Nb5CoRu5Pt in Imm2; HSE06 (remark: doubtful: it includes the strain energy of another functional's geometry); E_form -0.3 eV atom⁻¹
intermetallic ZrCu2Zn (1 1 0) surface in Fm-3m, 10.8 Å slab; MS1; electron work function 3.9 eV